{"formula": "Al1 Co1", "sg": "No. 221", "case": "P(i), lowest-energy site, P coordinated by 4 Co and 4 Al, relative to gas-phase P2", "xc": "r²SCAN", "remark": "not checked against measurements; run without spin, though r2SCAN would give the crystal moments; the small cell strains the interstitial, raising its energy", "dissolution energy neglecting zero-point vibrations [eV]": 5.37, "zero-point-corrected energy of solution ΔE_sol [eV]": 5.43}
{"formula": "scission of the Si-N bond of SiF3-NHSiF3 (a Si3N4 model cluster) by HF2⁻ in aqueous solution", "case": "3 added explicit waters, c(etchant) = 1 mol/L, along the associative path", "xc": "LC-ωPBE-D3(BJ)/SMD//B3LYP-D4", "remark": "this method missed its lab check", "ΔGRC relative to isolated reactants (T = 25 °C) [kJ mol⁻¹]": 25.2, "free energy of the Si–O bond-forming transition state TS1 relative to the isolated reactants at 25 °C [kJ mol⁻¹]": 28.8, "Gibbs energy change from the separated reactants to the first intermediate (adduct) at 25 °C [kJ mol⁻¹]": -23.0, "free energy of intermediate 2 (an adduct) with respect to the isolated reactants at 25 °C [kJ mol⁻¹]": -24.1, "G(TS3) − G(separated reactants) at 25 °C for forming the Si–F bond with 2 H transfers [kJ mol⁻¹]": 13.6, "free energy of adduct intermediate IM3 with respect to the isolated reactants at 25 °C [kJ mol⁻¹]": -23.6}
{"formula": "tellurium-doped 4H-SiC (P6_3mc) with [Te_C] = 7.6×10²⁰ cm⁻³ (1.56% of that sublattice)", "case": "periodic array of neutral dopants, site beside 4 Si (hexagonal), at the undoped r2SCAN lattice, site symmetry m", "xc": "r²SCAN", "remark": "not checked against measurements; another form is close in energy, and other methods may prefer it", "mean bond distance between the tellurium atom and its first neighbours [Å]": 2.382, "smallest first-neighbour distance around tellurium [Å]": 2.343, "longest Te nearest-neighbor bond length [Å]": 2.492, "deviation of the tellurium position from the ideal site [Å]": 0.16, "avg. NN bond length of the replaced host atom (undoped) [Å]": 1.886, "average linear lattice expansion if the cell were free to relax [%]": 0.551}
{"formula": "Ti diffusion in bulk fcc Rh", "xc": "r²SCAN", "remark": "this method missed its lab check", "migration barrier of the Ti_Rh–V_Rh complex [eV]": 2.00}
{"formula": "amorphous In-Ga-Zn-O (In:Ga:Zn = 2:3:1)", "case": "O atom (bonded to 2 In, 1 Ga and 1 Zn; 3.49 Å from the defect) at an O vacancy holding one H (charge +1; as H on metal; the missing O was bonded to 2 Ga and 1 Zn; nearest metals Ga at 1.7 Å, Ga at 1.7 Å, Zn at 2.6 Å, Ga at 3.5 Å and Zn at 3.5 Å)", "xc": "HSE06 on r2SCAN geometries", "remark": "such values missed their lab check; a learned potential made the glass; includes a lasting rearrangement of the glass", "NQCC C_Q for ¹⁷O [MHz]": -0.84}
{"formula": "bare C54-phase TiSi2(001)", "case": "N atom (bonded to 2 C and Sn; one of 2 alike) of intact adsorbed Sn(NMe2)4, adsorption density 0.64 nm⁻²", "xc": "r2SCAN on r2SCAN+rVV10 geometries", "remark": "the thin slab distorts; the surface is metastable, as it has a lower form; partly dissociated, with a bond stretched by over 18%; at best metastable, as a reacted form is lower", "Bader charge on N in the ground state [e]": -1.29, "final-state partial charge on N from Bader analysis, including the charge of the core hole [e]": -1.19, "adsorbate Bader electron gain in the core-hole state (overstates charge transfer)": 0.63}
{"formula": "monoclinic HfO2", "case": "Zr(Hf)–Zr(Hf) complex, total magnetization (μB): 0 for q = 0, 1 for q = -1", "xc": "HSE06", "acceptor ionization energy (0/-) [eV]": 5.49, "(0/-) level's depth below the conduction band minimum [eV]": 0.23}
{"formula": "amorphous Ga-Zn oxide (Ga:Zn = 1:1)", "case": "O atom (bonded to 1 Ga and 3 Zn; 3.98 Å from the defect) at interstitial H (charge -1; as a hydroxyl; nearest metals Ga at 2.5 Å, Ga at 2.6 Å, Zn at 2.6 Å, Zn at 2.9 Å and Zn at 3.4 Å)", "xc": "r²SCAN", "remark": "not checked against measurements; a learned potential made the glass; metals trap two of the electrons; includes a lasting rearrangement of the glass; without the cell's charged background, about 0.2 eV higher per unit of positive charge; with the core hole its sign may differ", "initial-state O 1s core-level shift (CLS) from the mean O binding energy in the defect-free film [eV]": 0.19, "O 1s binding energy shift without final-state effects, relative to the same atom in the absence of the defect [eV]": 0.12}
{"formula": "reaction Ru(acac)2(CO)2* → Ru(acac)(CO)2* + acac* on Al-terminated RuAl(100) precovered with 1.9 acac per nm²", "case": "1.61 nm² cell, acac: acetylacetonate", "xc": "r2SCAN+rVV10//rev-vdW-DF2", "remark": "the same calculation in rev-vdW-DF2 missed its lab check on clean surfaces' barriers; the barrier may be far too high, as the path may not begin at the reactant's lowest pose; the clean surface was searched harder than the layer; it binds differently on the clean surface", "ΔΔE_TS (covered − clean, each vs. gas phase) [eV]": 0.89}
{"formula": "formation of Pt(s), 2 CH2CCH2(g) and 2 H2O(g) from Pt(CH2CHCH2)2(g) and H2O2(g)", "xc": "RPBE//rev-vdW-DF2", "remark": "this method missed its lab check, putting depositions too far uphill", "electronic energy change of the reaction, ΔE [eV]": -1.59, "ΔG at 200 °C with each gas at 1 bar [eV]": -3.33, "ΔG at 300 °C with each gas at 1 bar [eV]": -3.65, "ΔG at 400 °C with each gas at 1 bar [eV]": -3.98}
{"formula": "rutile SnO2", "sg": "P42/mnm", "case": "Ga on Sn's site next to interstitial H, charge +1, spin 1/2, about C1 symmetry, nucleus: Sn with 6 O at 2.06 to 2.07 Å, 4.77 Å from the atom with the most spin", "xc": "r2SCAN on HSE06 geometries", "atomic spin population (Voronoi partitioning) [electrons]": 0.000}
{"formula": "(101)-oriented alpha-cristobalite SiO2 with 4.9 Q3 Si-OH surface sites per nm²", "case": "band of the Si-O stretch of OH bonded to Si (mixed with the bend of OH bonded to Si; motion of the slab's own bonds; the higher in wavenumber of 2 such; 2 modes per cell) at the reacting site after the step O-SiMe3* + AlMe2(OiPr) → O-AlMe(OiPr)* + SiMe4 (earlier: SiMe3(NMe2) binds at O-H and loses NMe2 as HNMe2), 1.6 nm² surface cell", "xc": "r2SCAN+rVV10", "remark": "not checked against measurements; the product may have lower forms", "infrared intensity per cell for polarization perpendicular to the surface [km/mol]": 86}
{"formula": "Ni", "sg": "Fm-3m", "case": "I trapped at a vacancy, ferromagnetic, I next to 12 Ni, including the vacancy's formation, I taken from I2 gas", "xc": "RPBE", "remark": "not checked against measurements", "dissolution energy neglecting zero-point vibrations [eV]": 2.72, "zero-point-corrected energy of solution ΔE_sol [eV]": 2.74}
{"formula": "step NH3* → NH2* + H* on hfac-precovered Ir(211) (1.6 hfac/nm²)", "case": "1.82 nm² cell, hfac: hexafluoroacetylacetonate", "xc": "RPBE//rev-vdW-DF2", "remark": "any barrier to entering the layer is left out", "apparent activation barrier, referenced to the gas-phase reactant [eV]": -0.04}
{"formula": "amorphous InGaO_x (In/Ga = 1/2)", "case": "48 Ga atoms, melt-quench model no. 4, without defects", "xc": "r²SCAN", "remark": "not checked against measurements; a learned potential made the glass", "initial-state contribution to the gallium 1s binding-energy shift, averaged over the 26 atoms bonded to 4 O and referenced to the average of all gallium atoms [eV]": 0.04, "initial-state contribution to the gallium 1s binding-energy shift, averaged over the 19 atoms bonded to 5 O and referenced to the average of all gallium atoms [eV]": -0.01, "initial-state contribution to the gallium 1s binding-energy shift, averaged over the 3 atoms bonded to 6 O and referenced to the average of all gallium atoms [eV]": -0.29}
{"formula": "pristine bixbyite-type In2O3(111)", "case": "surface O atom (bonded to 3 In, and to Mo of the adsorbate; 0.3 Å below the adsorbate-free surface's top heavy atom) beside intact adsorbed MoO2Cl2, adsorption density 0.56 nm⁻²", "xc": "r2SCAN ΔSCF on r2SCAN+rVV10 geometries", "remark": "its lab check passed, but had no case like this; at best metastable, as a reacted form is lower", "binding energy Eb of the oxygen 1s level with respect to the vacuum level of the surface without adsorbates (calibrated to one measured line) [eV]": 536.01, "ΔEB(O 1s) relative to the substrate line [eV]": 1.07, "initial-state contribution to the O 1s core-level shift relative to the substrate peak [eV]": 0.95, "final-state relaxation term in BE(O 1s) − BE(substrate O 1s) [eV]": 0.12}
{"formula": "tetragonal-phase (P4mm) PbTiO3(001) with RuO2-terminated SrRuO3(001) top and bottom contacts shorted together", "case": "17 cation planes thick, ending in PbO, cubic perovskite SrRuO3 strained to fit the film, abrupt single-domain model, with La in place of all the outermost cations at its top interface, polarized away from the top interface, reached by spontaneous reversal from the opposite polarity, at the interface that the polarization points away from", "xc": "r2SCAN+rVV10", "remark": "not checked against measurements; the film reconstructed here", "surface density of contacts between the film's O and the electrode's Ru [per nm²]": 6.6, "min. contact length (film O to electrode Ru) [Å]": 1.99, "average O–Ru contact length (O in the film, Ru in the electrode) [Å]": 1.99, "surface density of contacts between the film's La and the electrode's O [per nm²]": 26.6, "min. contact length (film La to electrode O) [Å]": 2.75, "average La–O contact length (La in the film, O in the electrode) [Å]": 2.75}
{"formula": "Si(111), with one OH on each top Si atom", "case": "ordered monolayer of the silanetriol C10H7F17O3Si (O-H* + R-Si(OH)3 → O-Si(OH)2R* + H2O, R = 1H,1H,2H,2H-perfluorodecyl), coverage 2.61 molecules nm⁻², 1 per surface cell", "xc": "r2SCAN+rVV10 on rev-vdW-DF2 geometries", "remark": "not checked against measurements; the silanes aren't cross-linked", "per-molecule reaction energy ΔEr (from the uncoated surface and gaseous reactant, ΔEr < 0 favorable) [eV]": -1.76}
{"formula": "gas-phase dissociative ionization e⁻ + Co(vtms)(CO)2(NO) → Co(vtms)(CO)(NO) + CO⁺ + 2 e⁻", "case": "vtms: vinyltrimethylsilane", "xc": "ωB97M-V//ωB97X-D3(BJ)", "remark": "not checked against measurements; spin-contaminated", "thermochemical onset at 0 K [eV]": 15.02}
{"formula": "zinc-blende BP", "case": "K(B)", "xc": "HSE06", "remark": "not converged with the cell's size", "zero-phonon line (ZPL) for hole capture at q = -1 [eV]": 1.13}
{"formula": "Ga2Se2Te quintuple layer of α-In2Se3 type (Te-Ga-Se-Ga-Se from the top)", "case": "reversed form, fourfold metal above, in the cell of the polar form with fourfold metal below", "xc": "r2SCAN+rVV10", "remark": "not checked against measurements; the gap closes away from the polar form, so it's sensitive to the k-mesh", "relative energy (polar phase set to zero) [meV per 5-atom cell]": 22.90}
{"formula": "the reaction MoH2Cp2* + H* → MoHCp2* + H2* on Mo(110)", "xc": "r2SCAN+rVV10//rev-vdW-DF2", "remark": "the same calculation in rev-vdW-DF2 missed its lab check; an adsorbate's ring lies on the surface, and has nearly left its metal; the barrier may be far too high, as the path may not begin at the reactant's lowest pose; probably too high; only an estimate, as no saddle converged", "ETS − EIS, with the reactants adsorbed separately as the initial state [eV]": 3.14}
{"formula": "NbAl3", "sg": "I4/mmm", "case": "dissolved K, rich limits set by the pure elements or spontaneous vacancies, ignoring other compounds", "xc": "r²SCAN", "remark": "this method missed its lab check; this route is in doubt", "Q (V_Al mechanism, equilibrium, Nb-rich, from the most stable site) [eV]": 3.22, "equilibrium activation energy for diffusion by the Al vacancy mechanism, relative to its most stable site (Al-rich limit) [eV]": 5.59}
{"formula": "oxidation of the Si–Ge bond in SiH3-GeH3 (a cluster model of SiGe) by aqueous H2O2 in the presence of HF", "case": "3 additional explicit waters, 1 M preassociated etchant, alternative (not the lowest) path, one-step oxidation", "xc": "PBE0-D3(BJ)/SMD//B3LYP-D4", "remark": "this method missed its lab check; ωB97M-V's barriers for Ge and SiGe are far above those from measured etch rates", "maximum Gibbs energy rise from the reactants or any minimum to a later transition state at 25 °C [kJ mol⁻¹]": 119.3}
{"formula": "amorphous In-Ga-Zn-O (In:Ga:Zn = 2:1:1)", "case": "In atom (neighbours O at 2.14, 2.16, 2.16, 2.18 and 2.20 Å; H at 1.92 Å; nearest metal Zn at 2.86 Å; 1.92 Å from the defect) at an O vacancy holding one H (charge +1; as H on metal; the missing O was bonded to 3 In and 1 Zn; nearest metals In at 2.0 Å, Zn at 2.0 Å, In at 2.3 Å, In at 2.4 Å and Ga at 3.2 Å)", "xc": "HSE06 ΔSCF on r2SCAN geometries", "remark": "not checked against measurements; a learned potential made the glass; without the cell's charged background, about 0.2 eV higher per unit of positive charge", "In 3d core-level binding energy shift relative to the In average in the defect-free film [eV]": -0.27}
{"formula": "second transition state in the aqueous cleavage of the Si-Si bond of SiH3-SiH3 (a cluster model of silicon) by OH⁻", "case": "2 further explicit waters, etchant at 1 mol/L, associative path; at this point: Si-Si breaks", "xc": "ωB97M-V/SMD//B3LYP-D4", "bond order (Wiberg) of the Si–Si linkage to the departing fragment": 0.60, "IAO charge on the central Si atom [e]": 0.77, "intrinsic atomic orbital (IAO) charge of the departing silicon [e]": -0.02}
{"formula": "gaseous In(allyl)Me2", "case": "name: (allyl)dimethylindium", "xc": "r2SCAN-D4//ωB97X-D3(BJ)", "remark": "not checked against measurements", "adiabatic electron affinity Eea [eV]": 0.62, "VDE (anion) [eV]": 1.23}
{"formula": "glassy La2Hf2O7", "case": "reaction La-O + NH3 → La-NH2 + H-O of one molecule with one La-O bond, for a single typical 2.57 Å bond, target La 6-fold coordinated by O, leaving O 4-fold by La at 97°, 98° and 146° to the bond", "xc": "r2SCAN+rVV10", "remark": "this method missed its lab check on reaction energies; a learned potential made the glass; other bonds change too; the search is unsure in glasses with a metal; the attacked bond doesn't fully break", "ΔE_rxn (vs. free molecule + empty glass, negative = favourable) [eV]": 0.81}
{"formula": "hydrogen-free silicon oxycarbide glass with 9 atomic percent carbon (simulated as Si42C10O64)", "case": "reaction Si-C + CH3OH → Si-OCH3 + H-C of one molecule with one Si-C bond, one 1.97 Å Si–C bond chosen for a low-energy product, attacked Si bonded to 3 O + 1 C, leaving C bonded to 4 Si, its other bonds at 100°, 110° and 111° to the reacting bond", "xc": "r2SCAN+rVV10", "remark": "the glass is a bond-switching model", "ΔZPE of reaction (vs. free molecule + bare glass) [eV]": 0.08}
{"formula": "the reactant complex of the gas-phase oxidative addition RhH(PF3)3 + N2H4 → RhH(NH2)2(PF3)3", "case": "singlet", "xc": "PBE0-D3(BJ)//ωB97X-D3(BJ)", "remark": "not checked against measurements", "298 K enthalpy referenced to the isolated reactants [kJ mol⁻¹]": -74.2}
{"formula": "amorphous Ga-Zn oxide (Ga:Zn = 1:5)", "case": "O atom (bonded to 1 Ga and 3 Zn; to 3 Zn without the defect; 2.90 Å from the defect) at interstitial H (charge -1; as H on metal; nearest metals Zn at 1.7 Å, Zn at 1.8 Å, Zn at 2.9 Å, Zn at 3.0 Å and Ga at 3.1 Å)", "xc": "r²SCAN", "remark": "not checked against measurements; a learned potential made the glass; usually not the lowest form at this charge; without the cell's charged background, about 0.2 eV higher per unit of positive charge; with the core hole its sign may differ", "initial-state O 1s core-level shift (CLS) from the mean O binding energy in the defect-free film [eV]": 0.05, "O 1s binding energy shift without final-state effects, relative to the same atom in the absence of the defect [eV]": 0.24}
{"formula": "Al2Ti", "sg": "Cmmm", "case": "interstitial O next to a vacancy of Al, vacancy on the 4j Al site, with the a axis shorter than b", "xc": "r²SCAN", "remark": "not checked against measurements", "E_f − E_f,min for O sites, Al-rich limit bounded by zero native defect formation energy [eV]": 1.39, "E_f − E_f,min for O sites, Ti-rich limit bounded by zero native defect formation energy [eV]": 0.62, "formation energy relative to the most stable O site, at the midpoint of the chemical potential range [eV]": 1.00}